Crystal; Space group; Method; Reflectance (450 nm) [%]; Reflectance (550 nm) [%]; Reflectance (633 nm) [%]; Reflectance (650 nm) [%]
CaNbAl11; C2/m; r2SCAN; 69; 69; 70; 70
ZrCu2Ga2; I4/mmm; r2SCAN; 39; 48; 50; 50
Ca8Pd2Sb; C2/m; r2SCAN; 38; 45; 58; 59
ordered Zr0.5Ti0.5Co; P4/mmm; r2SCAN; 52; 48; 49; 48
ReN2 (rhenium dinitride); P21/c; r2SCAN; 49; 47; 46; 45
Hf2Pd3; Cmcm; r2SCAN; 34; 38; 40; 40
Pd2CuAu2; C2/m; r2SCAN; 52; 58; 62; 63
ZrNiCuAl; P63mc; r2SCAN; 53; 49; 46; 45
HfTi3N2; C2/m; r2SCAN; 50; 51; 51; 51
BaSr2Ag9; R-3m; r2SCAN; 66; 73; 77; 77
Fe2TaSn; Fm-3m; r2SCAN; 47; 46; 52; 52
Hf3Pt2Si3; Cmcm; r2SCAN; 47; 47; 49; 49
LaYRu2Si2; P4mm; r2SCAN; 43; 47; 46; 47
HfFe2Al5; I4/mmm; r2SCAN; 49; 54; 55; 55
CaHfSe3; P63/mmc; r²SCAN+rVV10; 33; 32; 28; 27
PdAuBi6; R-3; r²SCAN+rVV10; 72; 74; 74; 74